First-principles data

ωB97M-V//ωB97X-D3(BJ) predicts that gaseous SbMe2(NHtBu) (name: (tert-butylamido)dimethylantimony) (remark: the ion is at best metastable) has a Sb 5p share of the extra electron's orbital in the relaxed anion of 57 %, a N 2p share of the extra electron's orbital in the relaxed anion of 17 %, a C 2p share of the extra electron's orbital in the relaxed anion of 10 % and a root-mean-square radius of the extra electron's orbital in the relaxed anion of 2.3 Å.